Formula & System & Theory & Remark & O K-edge XAS onset shift vs. the same atom in the defect-free structure [eV] & Defect-induced shift of the same atom's O K-edge absorption centroid [eV] \\
\hline
low-density a-InGaZnO4 (ρ = 5.24 g/cm³) & O atom (of a hydroxyl; neighbours In at 2.13 Å (which has 5 O), In at 2.19 Å (6 O); H at 0.987 Å; 0.99 Å from the defect) at interstitial H (charge +1; as a hydroxyl; nearest metals In at 2.6 Å, In at 2.6 Å, In at 2.9 Å, Ga at 3.1 Å and In at 3.1 Å) & r2SCAN with half a core hole & such values missed their lab check; a learned potential made the glass & 1.97 & 1.54 \\